Simulation summary

When the (110) surface of Li2CaBr4 (space group C2/m) (8.1 Å film) is calculated with HSE06, the E_vac − E_VBM is 7.82 eV.
When TaNbCr3Ni (space group P2/m, No. 10) is calculated with HSE06, the calculated VBM–CBM gap is 0.00 eV.
We ran r2SCAN on a neutral cadmium vacancy (V(Cd)) in Rb2CdZn2S4 (space group C2/m, No. 12) (vs. pure elements, 36 atoms/cell) and found that its E_f is 3.69 eV.
We ran r2SCAN on the cubic double perovskite Ba2YMoO6(1 1 0) surface (d_slab = 8.8 Å) and found that its E_surf is 1.34 J m⁻².
We ran PET-MAD-S 1.6 (machine-learned potential) on RuPd3Si4 (space group Pm) and found that its G_VRH is 72.53 GPa, its Hill-averaged Young's modulus is 188.6 GPa, its highest zone-center phonon frequency of the computed cell is 401.2 1/cm, its Poisson's ratio (Hill) is 0.300, its polycrystalline P-wave velocity is 5.730 km s⁻¹ and its v_t (polycrystal) is 3.063 km s⁻¹.
When Zn2Ge2P3Sb (space group C2) is calculated with LDA, the bulk modulus B is 78 GPa.
We ran SevenNet-0 (machine-learned potential) on RhCoRu2Ni2 (space group Cm) and found that its v_t (polycrystal) is 2.220 km s⁻¹ and its Θ_D (elastic) is 322.1 K.
We ran r2SCAN on a (001) film of Ca2CdO3 (about 10 Å thick ({110} on the underlying cubic axes)) and found that its E_vac − E_VBM is 3.50 eV.
When the ReFeP(0 1 0) surface (space group Pnma, No. 62) (d_slab = 7.5 Å) is calculated with PBEsol, the electronic DOS in a window of about ±0.2 eV centered on the Fermi energy is 0.883 states/eV per atom, the spin polarization P close to the Fermi level is -18.37 % and the largest atomic spin magnetic moment is 1.598 Bohr magnetons.
We ran CAM-B3LYP on a selenium atom occupying a chlorine lattice site (Se(Cl)) (next to 2 Cd) in K2CdCl4 (space group C2/m, No. 12) (site fraction 1/16) (remark: doubtful) and found that its calculated largest eigenvalue gap in the neighborhood of the Fermi level is 5.099 eV.
When Ta2NbAl2 (space group P4/mbm, No. 127) is calculated with TM (remark: doubtful: it includes the strain energy of another functional's geometry), the E_f is -0.23 eV per atom.
We ran MS-B86bl on a neutral copper vacancy (V(Cu)) in ScCuB (space group Cmcm, No. 63) (vs. pure elements, 30 atoms/cell) (remark: doubtful: it includes the strain energy of another functional's geometry) and found that its E_f is 1.17 eV.
We ran optB86b-vdW on ScAl5N6 (space group P31m, No. 157) and found that its calculated VBM–CBM gap is 3.87 eV.
When a neutral silver vacancy (V(Ag)) (next to 2 Ag and 11 Co) in Co5NiAg2 (space group Cm, No. 8) (24-atom host supercell) is calculated with HSE03, the electronic DOS in a window of about ±0.4 eV centered on the Fermi energy is 0.306 states/eV per atom, the spin polarization P close to the Fermi level is -26.86 %, the net spin magnetic moment per cell is 32.05 Bohr magnetons and the largest atomic spin magnetic moment is 2.152 Bohr magnetons.
We ran PBEsol on the Ba4SbBiO(1 0 0) surface (space group I4mm, No. 107) (d_slab = 7.8 Å) and found that its calculated VBM–CBM gap is 0.00 eV.
When a neutral N interstitial in RhPd4 (space group R-3m) (35-atom cell) is calculated with r2SCAN, the electronic DOS in a window of about ±0.4 eV centered on the Fermi energy is 1.561 states/eV per atom.
We ran r2SCAN+SOC on Ta3As (space group I-4, No. 82) and found that its electronic DOS in a window of about ±0.4 eV centered on the Fermi energy is 0.513 states/eV per atom.
We ran r2SCAN on La2AlSi (space group Amm2, No. 38) and found that its volume is 27.7 A^3/atom.
We ran MACE-MPA-0 (machine-learned potential) on a neutral aluminum-on-barium antisite (Al(Ba)) in BaAu2GaAl (space group I-4m2, No. 119) (vs. pure elements, 25 atoms/cell) and found that its E_f is 2.58 eV.
We ran r2SCAN on RuO2 (space group P42/mnm) and found that its electronic DOS in a window of about ±0.4 eV centered on the Fermi energy is 0.606 states/eV per atom.
When a neutral hafnium-on-iridium antisite (Hf(Ir)) (site 2 of 2) in HfMnIr2 (space group Pmmm, No. 47) (32-atom host supercell) is calculated with r2SCAN, the average outward movement of the atoms coordinating the defect site is 0.069 Å and the largest atomic shift in the host crystal is 0.185 Å.
We ran r2SCAN+SOC on a neutral boron self-interstitial (B(i)) in Ti4BTe2 (space group I4/m, No. 87) (vs. pure elements, 28 atoms/cell) (remark: doubtful: it includes the strain energy of another functional's geometry) and found that its E_f is 0.05 eV.
When Ca2ScTaO6 (space group Fm-3m, No. 225) is calculated with HSE06, the calculated VBM–CBM gap is 4.76 eV.
We ran LDA on the (10-11) surface of Pt7Ag6 (space group R-3m) (9.0 Å film) and found that its calculated VBM–CBM gap is 0.00 eV.
When a neutral aluminum vacancy (V(Al)) in Y4AlS3 (space group Cmmm, No. 65) (32-atom host supercell) is calculated with r2SCAN, the average outward movement of the atoms coordinating the defect site is -0.026 Å and the largest atomic shift in the host crystal is 0.069 Å.
We ran r2SCAN on a (001)-oriented film of ZrWSi (thickness: approx. 8 Å, indexing: ordered cell, substitution: Hf for outermost Zr) and found that its electronic DOS in a window of about ±0.2 eV centered on the Fermi energy is 0.622 states/eV per atom.
We ran BEEF-vdW on the BaIrRhSi2(1 0 0) surface (space group I-4m2, No. 119) (d_slab = 8.2 Å) and found that its vacuum work function is 3.92 eV.
When Ru substituting for Rh in Y2Ir3Rh (space group R-3m) (1 in 4) is calculated with PBEsol, the substitution energy E_sub is 0.67 eV.
When the Sc3ZnAl3Ge2(10-10) surface (space group P-62m, No. 189) (d_slab = 17.6 Å) is calculated with HSE06, the vacuum work function is 3.33 eV.
We ran WC on RbCeSe2 (space group R-3m, No. 166) and found that its largest atomic spin magnetic moment is 0.955 Bohr magnetons.
We ran HSE06 on ordered Rb1.5Na0.5AuSb (space group Pm, No. 6) and found that its volume is 35.6 A^3/atom.
We ran r2SCAN on an oxygen atom occupying a carbon lattice site (O(C)) in Ta3CN2 (space group P-6m2, No. 187) (site fraction 1/8) and found that its substitution energy E_sub is -4.19 eV.